## W2NbZrN2 (Amm2)
DFT (PBEsol) results
remark: without LO-TO splitting
top zone-centre optical mode: 736 cm-1